Computed values

Crystal; Space group; Method; Remark; Formation energy [eV/atom]
Ti₄Hf₃N₇; R3m; r2SCAN+SOC; doubtful: it includes the strain energy of another functional's geometry; -1.89
AlGa₂CuSr; I-4m2; WC; doubtful: it includes the strain energy of another functional's geometry; -0.36
BaSr8As6; R-3; SCAN+rVV10; doubtful: it includes the strain energy of another functional's geometry; -1.27
SnZn₃RhLa₃Ge; P-6; PBEsol; -; -0.64